Computed values

At the rev-vdW-DF2 level, pyrrole adsorbed on TiN(111), with a full layer of NH in the places of the next N (coverage 1.08 per nm², intact) (remark: not checked against measurements; an idealized termination) shows an adsorption energy, defined as E(adsorbate/surface) − E(surface) − E(free adsorbate) of -0.39 eV.